Calculations on a regular Si-Si bond with added H and Cl near the interface of SiO2 on Si0.75Ge0.25(001) strained to Si (1.6 Å into the Si0.75Ge0.25 from interface 1) with DFT-HSE06 (remark: one site in one model; shallow levels aren't counted) yield an equilibrium defect charge state across the full band gap of Si0.75Ge0.25 of 0.00 e.